When orthorhombic AuNCO (space group No. 63) is calculated with rVV10, the effective mass of electrons is 0.90 m0.